DFT results

With r2SCAN, with faces that a learned potential relaxed and DFT didn't, we obtain for Sr7Os4O19 [C2/m] a 5 nm particle formation energy from slabs optimized with a machine learning potential rather than DFT of -2.123 eV/atom.

With r2SCAN+rVV10, with faces that a learned potential relaxed and DFT didn't, we obtain for Ag3ZnF6 [P21/c] a 5 nm particle formation energy from slabs optimized with a machine learning potential rather than DFT of -1.595 eV/atom.

Calculations on Ag3Au2 [C2/m] with r2SCAN+rVV10, with faces that a learned potential relaxed and DFT didn't yield a 5 nm particle formation energy from slabs optimized with a machine learning potential rather than DFT of 0.118 eV/atom.

Calculations on Fe2Co2Al7 [I4/mmm] with r2SCAN, with faces that a learned potential relaxed and DFT didn't yield a 5 nm particle formation energy from slabs optimized with a machine learning potential rather than DFT of -0.147 eV/atom.

Calculations on Sr2TaO4 [I4/mmm] with r2SCAN+rVV10, with faces that a learned potential relaxed and DFT didn't yield a 5 nm particle formation energy from slabs optimized with a machine learning potential rather than DFT of -3.029 eV/atom.

Calculations on beta-magnesium molybdate with r2SCAN, with faces that a learned potential relaxed and DFT didn't yield a 5 nm particle formation energy from slabs optimized with a machine learning potential rather than DFT of -2.451 eV/atom.

With r2SCAN+rVV10, with faces that a learned potential relaxed and DFT didn't, we obtain for indium phosphide (InP) (face: (3 2 0)) a 5 nm particle formation energy from slabs optimized with a machine learning potential rather than DFT of -0.164 eV/atom.

With r2SCAN, with faces that a learned potential relaxed and DFT didn't, we obtain for yavapaiite-type SrGe(PO4)2 [C2/m] a 5 nm particle formation energy from slabs optimized with a machine learning potential rather than DFT of -2.455 eV/atom.

Calculations on GeSi3 [P-4m2] (face: (0 0 1)) with r2SCAN, with faces that a learned potential relaxed and DFT didn't yield a 5 nm particle formation energy from slabs optimized with a machine learning potential rather than DFT of 0.267 eV/atom.

With r2SCAN, with faces that a learned potential relaxed and DFT didn't, we obtain for strontium gallate (SrGa2O4) [P21/c] a 5 nm particle formation energy from slabs optimized with a machine learning potential rather than DFT of -2.307 eV/atom.

With r2SCAN, with faces that a learned potential relaxed and DFT didn't, we obtain for ZrFe3Ge2 [Pmmn] a 5 nm particle formation energy from slabs optimized with a machine learning potential rather than DFT of -0.066 eV/atom.

With r2SCAN+U, with faces that a learned potential relaxed and DFT didn't, we obtain for tetragonal spinel trimanganese tetraoxide a 5 nm particle formation energy from slabs optimized with a machine learning potential rather than DFT of -1.945 eV/atom.

Calculations on Tl2BaO2 [R-3m] with r2SCAN, with faces that a learned potential relaxed and DFT didn't yield a 5 nm particle formation energy from slabs optimized with a machine learning potential rather than DFT of -1.456 eV/atom.

Calculations on Ca4Fe3CrO10 [P21/c] with r2SCAN+U, with faces that a learned potential relaxed and DFT didn't yield a 5 nm particle formation energy from slabs optimized with a machine learning potential rather than DFT of -2.399 eV/atom.

With r2SCAN+rVV10, with faces that a learned potential relaxed and DFT didn't, we obtain for Ba2ZnS3 [Pnma] a 5 nm particle formation energy from slabs optimized with a machine learning potential rather than DFT of -1.849 eV/atom.

Calculations on Eu5Zr3S12 [P-62m] (face: (0 0 1)) with r2SCAN, with faces that a learned potential relaxed and DFT didn't yield a 5 nm particle formation energy from slabs optimized with a machine learning potential rather than DFT of -2.006 eV/atom.

Calculations on Zr3O [R-3c] with r2SCAN, with faces that a learned potential relaxed and DFT didn't yield a 5 nm particle formation energy from slabs optimized with a machine learning potential rather than DFT of -1.226 eV/atom.

Calculations on Sr2WO5 [Pnma] with r2SCAN+rVV10, with faces that a learned potential relaxed and DFT didn't yield a 5 nm particle formation energy from slabs optimized with a machine learning potential rather than DFT of -2.920 eV/atom.

Calculations on La7Mo7O30 [R-3] with r2SCAN+rVV10, with faces that a learned potential relaxed and DFT didn't yield a 5 nm particle formation energy from slabs optimized with a machine learning potential rather than DFT of -2.863 eV/atom.

With r2SCAN+rVV10, with faces that a learned potential relaxed and DFT didn't, we obtain for Sc5Si6 [Cmmm] a 5 nm particle formation energy from slabs optimized with a machine learning potential rather than DFT of -0.586 eV/atom.

With r2SCAN, with faces that a learned potential relaxed and DFT didn't, we obtain for YAlTeO6 [P-31c] a 5 nm particle formation energy from slabs optimized with a machine learning potential rather than DFT of -2.474 eV/atom.

With r2SCAN, with faces that a learned potential relaxed and DFT didn't, we obtain for Mn3CrSe6 [R-3] a 5 nm particle formation energy from slabs optimized with a machine learning potential rather than DFT of -0.663 eV/atom.

Calculations on Cs2SiSe4 [C2/m] with r2SCAN+rVV10, with faces that a learned potential relaxed and DFT didn't yield a 5 nm particle formation energy from slabs optimized with a machine learning potential rather than DFT of -0.982 eV/atom.

Calculations on Zr3GeO8 [I-42m] (face: (0 0 1)) with r2SCAN, with faces that a learned potential relaxed and DFT didn't yield a 5 nm particle formation energy from slabs optimized with a machine learning potential rather than DFT of -3.117 eV/atom.

Calculations on La4Y11S22 [C2/m] with r2SCAN+rVV10, with faces that a learned potential relaxed and DFT didn't yield a 5 nm particle formation energy from slabs optimized with a machine learning potential rather than DFT of -2.299 eV/atom.

With r2SCAN+rVV10, with faces that a learned potential relaxed and DFT didn't, we obtain for Ca2Pt2In [C2/c] a 5 nm particle formation energy from slabs optimized with a machine learning potential rather than DFT of -0.750 eV/atom.

Calculations on Y2AgGa3 [P3m1] with r2SCAN, with faces that a learned potential relaxed and DFT didn't yield a 5 nm particle formation energy from slabs optimized with a machine learning potential rather than DFT of -0.418 eV/atom.

With r2SCAN, with faces that a learned potential relaxed and DFT didn't, we obtain for Rb5DyO4 [Pmmn] a 5 nm particle formation energy from slabs optimized with a machine learning potential rather than DFT of -1.747 eV/atom.

Calculations on Sr3MnTi2O9 [P-3m1] with r2SCAN, with faces that a learned potential relaxed and DFT didn't yield a 5 nm particle formation energy from slabs optimized with a machine learning potential rather than DFT of -3.058 eV/atom.

With r2SCAN, with faces that a learned potential relaxed and DFT didn't, we obtain for FeNb3S6 [P6322] a 5 nm particle formation energy from slabs optimized with a machine learning potential rather than DFT of -1.021 eV/atom.

With r2SCAN+rVV10, with faces that a learned potential relaxed and DFT didn't, we obtain for CeCu4Al8 [I4/mmm] (face: (0 0 1)) a 5 nm particle formation energy from slabs optimized with a machine learning potential rather than DFT of -0.167 eV/atom.

With r2SCAN+rVV10, with faces that a learned potential relaxed and DFT didn't, we obtain for In2BiAs [P-4m2] (face: (0 0 1)) a 5 nm particle formation energy from slabs optimized with a machine learning potential rather than DFT of -0.020 eV/atom.